DFT results

compound & case & theory & remark & ΔEB(Si 2p) relative to the same atom in the defect-free system [eV] \\
\hline
model 2 of the SiO2/Si(001) interface & Si atom (bonded to 1 O at 1.66 Å and 3 Si at 2.34 to 2.46 Å; 2.9 Å from the defect's centre; 2.0 Å into the Si from the interface) at interstitial H (charge 0; spin moment 1 μB; 0.1 Å into the Si from the interface) in a stack & PBEsol ΔSCF on HSE06 geometries & atoms' shifts narrowly missed their lab check; one small model of the interface; the mean of any spin-split line; the frozen core made Si's shifts 12% too large in test molecules & -0.04 \\